Calculated properties

GGA-PBEsol predicts that InN (F-43m) has a formation energy of -0.03 eV atom⁻¹. When InN (P63mc) is measured, the formation enthalpy is -4.8 kcal/mol (298 K).
PET-MAD-S 1.6+D3(BJ) (machine-learned potential) gives InAl₂F₉ (P4/mmm, #123) (remark: without LO-TO splitting) a highest optical phonon frequency at Γ of 870 cm^-1.
PBE+D3(BJ) predicts that W₄Se₇Te (P3m1, #156) ((0001) in-plane biaxial strain of -1%) has an energy difference ΔE with respect to the unstrained lattice of 2.988 meV/atom and a mean in-plane stress σ_∥ (positive = tensile) of -2.325 GPa.
GLLB-SC predicts that InGa₃Se₄ (Cm, #8) ((100) in-plane biaxial strain of -0.8%) has a directional harmonic mean hole mass ⟨1/m_h*⟩⁻¹ of 0.316 m₀.